Simulation summary

| Compound | Space group | Case | Theory | Remark | Result |
|---|---|---|---|---|---|
| InIrFeZr | F-43m, no. 216 | - | DFT (r2SCAN) | without LO-TO splitting | highest phonon wavenumber at q = 0 (without LO–TO splitting) 219 cm⁻¹ |
| InAu₄Sc | Cmmm, no. 65 | - | HSE03 | - | calculated bandgap energy 0.00 eV |
| MgSnPBi | I2₁2₁2₁, no. 24 | - | PET-OMAD-S (machine-learned potential) | - | mean atomic volume 29.7 Å³ per atom |
| BiTl₂CsF₆ | R3, no. 146 | - | DFT (r2SCAN) | - | m_h* (harmonic average over directions) 2.388 m0 |
| Zn₅Mg₂Se₂Te₅ | R3m, no. 160 | - | DFT (PBEsol) | - | mean atomic volume 27.6 Å³ per atom |
| AgBaNaGeSe₄ | I-4, no. 82 | - | r2SCAN+rVV10 | - | E_f -1.07 eV per atom |
| HfNiP | P-6m2 | - | DFT (PBEsol) | without LO-TO splitting | highest phonon wavenumber at q = 0 (without LO–TO splitting) 450 cm⁻¹ |
| BaSrTe2O8 | R-3 | - | DFT (PBEsol) | - | lowest zone-center optical phonon frequency (negative if imaginary) -39.47 cm⁻¹; one-third of the trace of the high-frequency dielectric tensor 3.417; orientationally averaged refractive index in the long-wavelength limit 1.848; Δn (n_e − n_o) -0.060 |
| Pd₂Ta₃ | I4/mmm, no. 139 | +2% equibiaxial strain in (001), other strain components zero | r2SCAN+SOC | - | density of states within about 0.2 eV of the Fermi energy 0.707 states/eV per atom; ΔE vs. the undeformed cell 18.91 meV per atom; average in-plane stress (σ_xx + σ_yy)/2 (tensile > 0) 8.714 GPa |
| La₂Cu₂GeSn | P-6m2, no. 187 | - | DFT (PBEsol) | - | mean atomic volume 22.7 Å³ per atom |
| Sn₂HgMgP₄ | I-4, no. 82 | uniaxial strain ε = +1.6% along [001] | hybrid DFT (HSE06) | - | mean atomic volume 25.2 Å³ per atom |
| AgSbS | C2/m, no. 12 | - | DFT (PBEsol) | doubtful: it relaxed to a cell whose proportions differ from the given one's by over 8% | lowest zone-center optical phonon frequency (negative if imaginary) 24.74 cm⁻¹ |
| KIF₂ | P6₃/mmc, no. 194 | - | PET-MAD-S 1.6 (machine-learned potential) | - | E_f -2.07 eV per atom |
| α-quartz SiO2 | P3221 | +0.5% uniaxial strain along [0001] | DFT (r2SCAN) | - | mean transverse strain ε_trans -0.059 % |
| Mg₄SSe₃ | Pm-3m, no. 221 | [110] axis strained by +1.6%, remaining dimensions unchanged | mBJ | - | calculated bandgap energy 2.80 eV |
| Pd₅CuTi₂ | I4/mmm, no. 139 | biaxially strained by -2.4% in the (001) plane | DFT (LDA) | - | density of states within about 0.2 eV of the Fermi energy 1.229 states/eV per atom; degree of spin polarisation around E_F 27.96 %; largest on-site spin moment 0.267 μB |
| ZrTiB₄ | P6/mmm, no. 191 | - | DFT (PBEsol) | - | compression modulus 256 GPa |
| Zr₂SiPTe₂ | P-4m2, no. 115 | - | r2SCAN+D3(BJ) | - | calculated bandgap energy 0.00 eV |
| ZrS2 | P63mc | +3% uniaxial strain along [11-20] | PET-OMat-S+D3(BJ) (machine-learned potential) | - | ΔE vs. the undeformed cell 7.309 meV per atom; axial stress under uniaxial loading (tensile positive) 3.481 GPa |
| Li₄OBrI | I4mm, no. 107 | - | DFT (PBEsol) | - | lowest zone-center optical phonon frequency (negative if imaginary) 71.53 cm⁻¹ |
| RhAuS₂ | R-3m, no. 166 | - | hybrid DFT (HSE06) | - | calculated bandgap energy 1.70 eV |
| Ru₄Mo₃V | P-6m2, no. 187 | - | hybrid DFT (HSE06) | doubtful | mean atomic volume 14.1 Å³ per atom |
| GeSbSe3 | R-3 | +0.5% uniaxial strain along [1-100] | r2SCAN+D3(BJ) | - | mean atomic volume 26.8 Å³ per atom |
| ScBiAs2Se4Te2 | Cm | - | rVV10 | - | E_f -0.48 eV per atom |